Simulation summary

Within DFT (r2SCAN), Pca21-phase Hf0.5Zr0.5O2 doped with 3.12% Gd and 3.12% Sc (cation-site basis) and containing 1.56% compensating O vacancies (O-site basis) (σ = 0, one Hf15Zr15GdScO63 SQS supercell, coherent polarization reversal with polar/spacer layer exchange) (remark: not checked against measurements) is found to have an energy of the switched state referenced to the as-built state, dopants staying on the same sites of 10.1 meV per formula unit and a spontaneous polarisation along c, taken as half the switched charge of 46.8 μC cm⁻². An N atom (bonded to 2 H, and to 2 Rh of the surface) of intact adsorbed NH2 on bare Rh(111) (coverage 1.01 per nm²) was studied in RPBE ΔSCF on r²SCAN+rVV10 geometries, where its nitrogen 1s electron binding energy below the Fermi level after calibration against a single experimental peak equals 398.14 eV. Within r²SCAN on r²SCAN+rVV10 geometries, one Ar atom in amorphous SiOCN with 11% H (modelled as Si40O40N18C10H14) (at one cell's bottleneck, in a ring of 8 Si, 1 C, 2 N and 5 O atoms, centred 2.12 Å from the nearest atom of the undisturbed glass, closest contact Ar to H 2.34 Å) (remark: not checked against measurements; the glass is a bond-switching model) is found to have a permeation barrier (highest point on the lowest-barrier path through the glass, relative to the free gas) of 0.70 eV and a bottleneck energy of the easiest diffusion path through the glass, relative to the most stable site of 0.75 eV. The reaction O-H* + Ru(EtCp)(dmpd) → O-Ru(EtCp)* + Hdmpd (Ru(EtCp)(dmpd) = (2,4-dimethylpentadienyl)(ethylcyclopentadienyl)ruthenium) at a full inhibitor layer of acetic acid (bound by AcOH + OH* → C2H3O2* + H2O; 3.4 per nm²) on OH-terminated amorphous SiO2 (4.1 OH nm⁻²) (lateral cell area: 1.45 nm²) was studied in ωB97M-V//r²SCAN+rVV10 (remark: not checked against measurements; one patch of a glass that a learned potential made; the slab has a lower form), where its adsorbed-product state energy with respect to the isolated reactants equals 0.58 eV and its reaction energy from the separated reactants to the separated products equals 1.22 eV. Within harmonic transition-state theory on rev-vdW-DF2, AlI3* → AlI2* + I* on the Al-terminated Al3Ta(110) surface (remark: this method missed its lab check on barriers) is found to have a base-10 logarithm of the forward reaction rate constant in s⁻¹ at 200 °C of 8.7, a base-10 logarithm of the forward reaction rate constant in s⁻¹ at 300 °C of 9.4, a base-10 logarithm of the forward reaction rate constant in s⁻¹ at 400 °C of 9.8, a log10 of the reverse rate constant in s⁻¹ at 300 °C, per site at unit coverages of 11.4 and a log₁₀ of the surface reaction probability per collision from the gas phase at 300 °C of 0.0. Within PBE0-D3(BJ)//ωB97X-D3(BJ), gaseous Ru(CO)(N2)⁺ (quartet, cation of: carbonyl(dinitrogen)ruthenium) is found to have a change in electronic energy from quartet to doublet of 0.23 eV. Within r²SCAN+rVV10, atomic O adsorbed on hydroxylated β-Ga2O3(010), with 5.8 terminal OH and 5.8 bridging OH per nm² (adsorbate surface density 0.73 × 10¹⁸ m⁻²) (remark: not checked against measurements; at best metastable, as a reacted form is lower in r2SCAN+rVV10; a bond of the surface opens) is found to have a ΔE_ads (negative means binding) of -1.74 eV and an E_ads (vs. ½ O2) of 1.09 eV. A Zn atom (neighbours O at 1.92, 1.94 and 1.96 Å; H at 1.72 Å; nearest metal Zn at 2.87 Å; 1.72 Å from the defect) at an O vacancy holding one H (charge +1; as H on metal; the missing O was bonded to 2 In and 2 Zn; nearest metals Zn at 1.8 Å, Zn at 1.9 Å, In at 2.2 Å, In at 2.6 Å and Ga at 3.4 Å) in amorphous mixed oxide of indium, gallium and zinc in the atomic proportions 2:1:2 was studied in DFT (r2SCAN) (remark: not checked against measurements; a learned potential made the glass; without the cell's charged background, about 0.2 eV higher per unit of positive charge; with the core hole its sign may differ), where its initial-state Zn 1s core-level binding energy shift relative to the Zn average in the defect-free film equals 0.78 eV and its Zn 1s binding energy shift without final-state effects, relative to the same atom in the absence of the defect equals 0.91 eV.